DFT results

Compound; Space group; System; Theory; Remark; Result
Ti3In; Pm-3n; neutral In vacancy, 32-atom cell; OFR2; -; density of states N(E) averaged over approximately E_F ± 0.4 eV 1.455 states/eV per atom
In₅N₄P; Cm; -; r²SCAN+SOC; -; density of states N(E) averaged over approximately E_F ± 0.4 eV 0.070 states/eV per atom
La₈Ge₅Sb; I4̄; -; HISS+SOC; -; density of states N(E) averaged over approximately E_F ± 0.4 eV 0.507 states/eV per atom
Ta₃Nb₃Co₇; R3m; Sn-for-Ta substitution (16-fold site), 1 in every 12 substituted; r²SCAN+SOC; -; density of states N(E) averaged over approximately E_F ± 0.4 eV 1.089 states/eV per atom
MgScPt₄Si₂; Amm2; neutral missing Si atom (9-fold site), calculated in a cell of 24 atoms; optB88-vdW; -; density of states N(E) averaged over approximately E_F ± 0.4 eV 0.353 states/eV per atom
Zr2Nb2Pd; I4/mmm; neutral Zr vacancy, 25-atom cell; GGA-PBEsol; -; density of states N(E) averaged over approximately E_F ± 0.4 eV 0.937 states/eV per atom
CaRhSb₂; R3m; Cd-for-Sb substitution (site 2 of 2), 1 in every 16 substituted; r2SCAN meta-GGA; -; density of states N(E) averaged over approximately E_F ± 0.4 eV 0.411 states/eV per atom
TaMoTe₄; -; Sb-for-Te substitution (site 2 of 4) in a sheet, 1 in every 24 substituted; DFT-LDA; -; density of states N(E) averaged over approximately E_F ± 0.4 eV 0.444 states/eV per atom
TaPt; P4/nmm; neutral Ta-on-Pt antisite, calculated in a cell of 32 atoms; TM; -; density of states N(E) averaged over approximately E_F ± 0.4 eV 0.608 states/eV per atom
SrCo₂Ga₃; Cmcm; Ni-for-Co substitution, 1 in every 8 substituted; r2SCAN meta-GGA; -; density of states N(E) averaged over approximately E_F ± 0.4 eV 0.646 states/eV per atom
Mg₅Rh₄In; P4/mmm; neutral Mg self-interstitial, calculated in a cell of 40 atoms; optB88-vdW; -; density of states N(E) averaged over approximately E_F ± 0.4 eV 0.501 states/eV per atom
Ti3Cu4; I4/mmm; Bi substituting for Ti (10-fold site), 1 in 15; r2SCAN meta-GGA; -; "density of states N(E) averaged over approximately E_F ± 0.4 eV 0.427 states/eV per atom; net μ_spin per cell 0.000 μ_B; largest single-site spin moment (m_max) 0.000 μ_B"
ZrTiWSi2; Cmmm; -; HSE06 hybrid DFT; -; "density of states N(E) averaged over approximately E_F ± 0.4 eV 0.291 states/eV per atom; max. Γ phonon freq. (computed cell) 515.9 1/cm; formation energy referenced to the P4/mbm phases of Ti₂WSi₂ and Zr₂WSi₂ 27.54 meV atom⁻¹"
UFe8Al4; C2/m; neutral U-on-Fe antisite (site 1 of 2), 26-atom cell; GGA-PBEsol; doubtful; "density of states N(E) averaged over approximately E_F ± 0.4 eV 1.163 states/eV per atom; degree of spin polarisation around E_F -27.28 %; net μ_spin per cell 14.42 μ_B; largest single-site spin moment (m_max) 1.940 μ_B"
Ba8Pd3Cu; R-3m; Pt substituting for Pd, 1 in 6; BLYP; -; density of states N(E) averaged over approximately E_F ± 0.4 eV 0.580 states/eV per atom
Cu₂GeS₃; Imm2; Se-for-Ge substitution, 1 in every 5 substituted; GGA-PBEsol; doubtful: the average over energy may be far from the value at the Fermi level itself, and can even change the other way; density of states N(E) averaged over approximately E_F ± 0.4 eV 0.195 states/eV per atom
Sc₄RuCu₂Zn; R3̄m; neutral Cu-on-Ru antisite, calculated in a cell of 32 atoms; HSE06 hybrid DFT; -; density of states N(E) averaged over approximately E_F ± 0.4 eV 0.521 states/eV per atom
paramontroseite VO₂; Pnma; -; GGA-PBEsol; -; "density of states N(E) averaged over approximately E_F ± 0.4 eV 0.511 states/eV per atom; degree of spin polarisation around E_F 86.24 %; largest single-site spin moment (m_max) 0.840 μ_B"
Ba₂CaAu₃Sn₄; P4̄m2; -; HSEsol; -; density of states N(E) averaged over approximately E_F ± 0.4 eV 0.414 states/eV per atom
NbAgIn₂; P4/mmm; neutral Nb self-interstitial, calculated in a cell of 32 atoms; sX-LDA; -; density of states N(E) averaged over approximately E_F ± 0.4 eV 0.338 states/eV per atom
MgRhPdZn; F4̄3m; -; GGA-PBEsol; -; density of states N(E) averaged over approximately E_F ± 0.4 eV 0.308 states/eV per atom
Ba₂AgB₂O₆; C2/m; -; r2SCAN meta-GGA; -; density of states N(E) averaged over approximately E_F ± 0.4 eV 0.116 states/eV per atom
YNiAl₅; P4/mmm; Sc-for-Y substitution, 1 in every 4 substituted; GGA-PBEsol; -; density of states N(E) averaged over approximately E_F ± 0.4 eV 0.332 states/eV per atom
Hf3Rh2Co; P4/mmm; Ir substituting for Rh, 12.5% Ir; GGA-PBEsol; -; "density of states N(E) averaged over approximately E_F ± 0.4 eV 0.900 states/eV per atom; degree of spin polarisation around E_F -3.40 %; largest single-site spin moment (m_max) 0.547 μ_B"
SnPtGe; F-43m; neutral Ge vacancy, 24-atom cell; r2SCAN meta-GGA; -; density of states N(E) averaged over approximately E_F ± 0.4 eV 0.328 states/eV per atom
Ni₅GaSe₈; I4̄m2; neutral missing Se atom (next to 4 Ni), calculated in a cell of 28 atoms; vdW-DF-cx; -; density of states N(E) averaged over approximately E_F ± 0.4 eV 0.656 states/eV per atom
Ca₂Ir₂Al; Immm; -; vdW-DF-C09; -; density of states N(E) averaged over approximately E_F ± 0.4 eV 0.482 states/eV per atom
Pd₁₅SiAl₁₆; Fm3̄m; -; r²SCAN+SOC; -; density of states N(E) averaged over approximately E_F ± 0.4 eV 0.278 states/eV per atom
Sr₂CuO₂ClBr; I4mm; K-for-Sr substitution (site 1 of 2), 1 in every 10 substituted; r²SCAN+SOC; -; density of states N(E) averaged over approximately E_F ± 0.4 eV 0.155 states/eV per atom
Hf₃Ti₂C₂N₃; R3̄m; neutral missing Hf atom (next to 6 N), calculated in a cell of 40 atoms; r2SCAN meta-GGA; -; density of states N(E) averaged over approximately E_F ± 0.4 eV 0.240 states/eV per atom
Zr₂IrCo₃; R3̄m; Cu-for-Ir substitution, 1 in every 4 substituted; TASK; -; "density of states N(E) averaged over approximately E_F ± 0.4 eV 0.855 states/eV per atom; degree of spin polarisation around E_F -24.09 %; net μ_spin per cell 15.63 μ_B; largest single-site spin moment (m_max) 1.754 μ_B"
RhAuCuZn; F4̄3m; neutral Au-on-Cu antisite, calculated in a cell of 32 atoms; GGA-PBEsol; -; density of states N(E) averaged over approximately E_F ± 0.4 eV 0.318 states/eV per atom